[r2SCAN meta-GGA] TiNbV4 (F-43m): mean atomic volume = 14.9 Å³ per atom